Computed values

| formula | symmetry | functional | bulk modulus K [GPa] | observed |
|---|---|---|---|---|
| lanthanum hexaboride (LaB6) | Pm-3m | r²SCAN+rVV10 | 183 | bulk modulus = 170 GPa (single crystal, 200 K, ultrasonic) |